First-principles data

PBEsol predicts that the FeCrSi2 (001) surface in No. 4 (13.5 Å film) has an electronic DOS in a window of about ±0.2 eV centered on the Fermi energy of 0.788 states/eV per atom, a spin polarization P close to the Fermi level of -1.72 % and a maximum spin magnetic moment on a single atom of 1.716 Bohr magnetons. r2SCAN+D3(BJ) predicts that CuPt-ordered Ga2AsSb (remark: doubtful) has an electronic DOS in a window of about ±0.2 eV centered on the Fermi energy of 0.009 states/eV per atom. r2SCAN gives the FeMoSi2 (001) surface in No. 4 (9.4 Å film) an electronic DOS in a window of about ±0.2 eV centered on the Fermi energy of 0.565 states/eV per atom, a spin polarization P close to the Fermi level of -21.11 % and a maximum spin magnetic moment on a single atom of 2.149 Bohr magnetons. PBEsol predicts that the TaNb2N3 (11-20) surface in No. 187 (8.8 Å film) has an electronic DOS in a window of about ±0.2 eV centered on the Fermi energy of 0.541 states/eV per atom. PBEsol gives NbMo5 in Cmmm an electronic DOS in a window of about ±0.2 eV centered on the Fermi energy of 0.522 states/eV per atom. PBE predicts that a (100) surface slab of barium monosilicide (BaSi) (about 8 Å thick, with Sr for the outermost Ba) has an electronic DOS in a window of about ±0.2 eV centered on the Fermi energy of 0.765 states/eV per atom. PBE predicts that the γ-lithium iron dioxide (001) surface in No. 141 (8.4 Å film) (remark: not the ground state) has an electronic DOS in a window of about ±0.2 eV centered on the Fermi energy of 0.463 states/eV per atom, a spin polarization P close to the Fermi level of -37.23 % and a maximum spin magnetic moment on a single atom of 3.556 Bohr magnetons. SCAN gives a (010) surface slab of titanium monosilicide (TiSi) (about 10 Å thick, with Mo for the outermost Ti) an electronic DOS in a window of about ±0.2 eV centered on the Fermi energy of 0.798 states/eV per atom. PBEsol predicts that PtAu in P4/mmm has an electronic DOS in a window of about ±0.2 eV centered on the Fermi energy of 1.041 states/eV per atom. PBE predicts that the (11-20) face of distrontium nitride (Sr2N) in No. 166 (3.8 Å film) (remark: doubtful) has an electronic DOS in a window of about ±0.2 eV centered on the Fermi energy of 0.275 states/eV per atom. r2SCAN+rVV10 predicts that the HfZr2N3 (10-10) surface in No. 164 (5.5 Å film) has an electronic DOS in a window of about ±0.2 eV centered on the Fermi energy of 0.420 states/eV per atom. optB88-vdW gives a nanosheet of NbMoS4 in No. 8 (2 layers) an electronic DOS in a window of about ±0.2 eV centered on the Fermi energy of 0.505 states/eV per atom. PBE+D3(BJ) gives the (11-20) surface of InGaSbBi in R3m (6.8 Å film) an electronic DOS in a window of about ±0.2 eV centered on the Fermi energy of 0.104 states/eV per atom. PBE+D3(BJ) gives a sheet of Ti5AlI2 in I4/mmm (1 layer) an electronic DOS in a window of about ±0.2 eV centered on the Fermi energy of 1.019 states/eV per atom. PBE gives the CoAuGeSi (100) surface in No. 31 (3.6 Å film) an electronic DOS in a window of about ±0.2 eV centered on the Fermi energy of 0.734 states/eV per atom. PBE gives the NiAs-type chromium(II) telluride (10-10) surface (3.6 Å film) an electronic DOS in a window of about ±0.2 eV centered on the Fermi energy of 0.354 states/eV per atom, a spin polarization P close to the Fermi level of 98.42 % and a maximum spin magnetic moment on a single atom of 3.483 Bohr magnetons. LDA (VWN) gives Co6Pd in C2/m an electronic DOS in a window of about ±0.2 eV centered on the Fermi energy of 1.153 states/eV per atom, a spin polarization P close to the Fermi level of -72.97 % and a maximum spin magnetic moment on a single atom of 1.748 Bohr magnetons. PBE predicts that the SrMn2As2 (11-20) surface in No. 164 (4.0 Å film) (remark: not the ground state) has an electronic DOS in a window of about ±0.2 eV centered on the Fermi energy of 0.668 states/eV per atom, a spin polarization P close to the Fermi level of -44.66 % and a maximum spin magnetic moment on a single atom of 3.532 Bohr magnetons. r2SCAN+D3(BJ) predicts that a nanosheet of cupric selenide (CuSe) in No. 129 (2 layers) has an electronic DOS in a window of about ±0.2 eV centered on the Fermi energy of 0.721 states/eV per atom. PBEsol predicts that a (010) surface slab of CoNiSi2 (about 12 Å thick (on the ordered crystal's own axes), with Pt for the outermost Co) has an electronic DOS in a window of about ±0.2 eV centered on the Fermi energy of 0.441 states/eV per atom. PBEsol predicts that a (001) surface slab of niobium monohydride (NbH) (about 8 Å thick, with Cl for the outermost H) has an electronic DOS in a window of about ±0.2 eV centered on the Fermi energy of 1.137 states/eV per atom. PBEsol predicts that the MnAu2 (001) surface in No. 139 (8.7 Å film) has an electronic DOS in a window of about ±0.2 eV centered on the Fermi energy of 0.577 states/eV per atom, a spin polarization P close to the Fermi level of -36.11 % and a maximum spin magnetic moment on a single atom of 3.879 Bohr magnetons. RPBE gives the body-centered cubic wolfram (110) surface (17.9 Å film) an electronic DOS in a window of about ±0.2 eV centered on the Fermi energy of 0.591 states/eV per atom. PBE predicts that the B2 IrAl (110) surface (6.3 Å film) has an electronic DOS in a window of about ±0.2 eV centered on the Fermi energy of 0.509 states/eV per atom.